{"formula": "RhCr3S6", "sg": "R-3, #148", "case": "Sn replacing Cr (site 2 of 2), 1 in 9", "xc": "PBEsol", "a-axis lattice constant [angstrom]": 5.848, "lattice parameter c [angstrom]": 16.80, "average distance from the dopant site to its 6 nearest neighbors [angstrom]": 2.542, "ΔV_atom/V_atom [%]": 4.131}